Calculated properties

formula & case & method & remark & formation enthalpy change of the defect in charge state +2 with +2% equibiaxial strain in the (001) plane, Fermi energy at the valence-band edge [meV] \\
\hline
hexagonal La$_2$O$_3$ & V$_{O}$-Hf$_{La}$ pair, in its lowest form at each charge & HSE06 hybrid DFT & the supercell may bias an open shell's anisotropy; a charge isn't stable at this strain; not checked against measurements & 438 \\